Simulation summary

We ran PBEsol on the (101̄0) facet of PdMnGe (space group P6̄2m, #189) (10.1 Å film) and found that its work function φ is 4.55 eV.
We ran r2SCAN+rVV10 on the (010) surface of NbWSi4 (space group Cmmm) (12.1 Å film) and found that its work function φ is 4.42 eV.
We ran PBEsol on the (001) surface of Ag (space group Fm-3m) (6.1 Å film) and found that its work function φ is 4.50 eV. Experiment gives it a work function of 4.64 eV (fcc, single crystal, (001) face).
When the (101) facet of V₄TiSi₃ (space group I4/mcm, #140) (6.3 Å film) is calculated with PBE, the work function φ is 4.03 eV.
When an ultrathin sheet of LaCeTeI₂ (space group R3m, #160) (1 layer) is calculated with PBE+D3(BJ), the work function φ is 3.81 eV.
We ran PBE on a sheet of Ti4S2Te5Se (remark: doubtful) and found that its work function φ is 4.56 eV.
We ran r2SCAN+D4 on the (101̄0) facet of hcp Sr (14.5 Å film) and found that its work function φ is 2.54 eV. As measured, Sr (Fm-3m) has a work function of 2.7 eV (photoelectric, photocathode table).
We ran PBEsol on the (100) facet of InNa₃ (space group I4/mmm, #139) (4.8 Å film) and found that its work function φ is 2.70 eV.
When the (100) facet of NiPtGe (space group Pmmn, #59) (5.6 Å film) is calculated with r2SCAN, the work function φ is 4.92 eV.
We ran BLYP on the (112̄0) facet of BiNi₂Y₂Sb (space group R3m, #160) (6.8 Å film) and found that its work function φ is 3.07 eV.
We ran PBE on the (100) facet of NbZrHfN₃ (space group P2₁/m, #11) (5.6 Å film) and found that its work function φ is 4.40 eV.
When a Nb dopant on a Ta site in a sheet of MoTaSe₄ (16.7% Nb) is calculated with PBE, the work function φ is 5.42 eV.
We ran PBE+D3(BJ) on a sheet of Mo2ReS5Se (space group Cm) (1 layer) (remark: doubtful) and found that its work function φ is 4.40 eV.
When the (101) facet of NiCoSi₄ (space group P4/mmm, #123) (9.2 Å film) is calculated with PBEsol, the work function φ is 5.07 eV.
We ran PBE on the (110) surface of RuCoAl2 (space group P4/mmm) (8.2 Å film) and found that its work function φ is 4.78 eV.
We ran PBE on the (110) facet of CaF2-type NiSi₂ (7.6 Å film) and found that its work function φ is 4.59 eV. Measurements on NiSi2 (Fm-3m) find a work function of 5.03 eV.
When the (010) facet of Nb₂AsP (space group Imm2, #44) (15.3 Å film) is calculated with LDA, the work function φ is 4.78 eV.
When the (101̄0) facet of PdTiGe (space group P6̄2m, #189) (15.1 Å film) is calculated with PBE, the work function φ is 4.24 eV.
When the (11-20) surface of CoNiCu (space group P3m1) (6.2 Å film) is calculated with PBE, the work function φ is 4.47 eV.
When a (0001)-oriented film of In (about 14 Å thick) is calculated with PBEsol, the work function φ is 3.96 eV.
When the (112̄0) facet of In₂CO (space group R3m, #160) (5.5 Å film) is calculated with PBE (remark: doubtful), the work function φ is 4.69 eV.
When the (112̄0) facet of CSi₃ (space group P3m1, #156) (8.5 Å film) is calculated with PBEsol, the work function φ is 4.79 eV.
We ran rev-vdW-DF2 on a (010)-oriented film of NiSi₂P₃ (about 11 Å thick (on the ordered crystal's own axes)) and found that its work function φ is 5.70 eV.
We ran PBE on the (100) facet of RuB2-type OsB₂ (5.7 Å film) and found that its work function φ is 5.15 eV.
When the (101) facet of tetragonal Cu₃Ba₂YO₆ (11.1 Å film) is calculated with PW91, the work function φ is 3.83 eV.
We ran PBEsol on an ultrathin sheet of 1T-NbS₂ (2 layers) and found that its work function φ is 5.48 eV.
When the (112̄0) facet of PtCrTe₂ (space group P3̄m1, #164) (8.3 Å film) is calculated with WC, the work function φ is 4.59 eV.
We ran PBEsol on the (100) facet of SnCu₂Ag (space group P2₁/m, #11) (10.0 Å film) and found that its work function φ is 4.39 eV.
When the (100) surface of TiMoC (space group I-4m2) (4.2 Å film) is calculated with LDA, the work function φ is 4.27 eV.
We ran revPBE+D3(BJ) on the (001) facet of Bi₂Ca (space group Cmcm, #63) (4.5 Å film) and found that its work function φ is 3.56 eV.
We ran r2SCAN on the (001) facet of fcc Cu (8.9 Å film) and found that its work function φ is 4.46 eV. In the lab, the (001) surface of Cu (Fm-3m) shows a work function of 4.6 eV (single crystal, (001) face).
When a (100)-oriented film of CoRh (about 8 Å thick ({0001} on the underlying hexagonal axes), with Ru for the outermost Co) is calculated with PBEsol, the work function φ is 5.36 eV.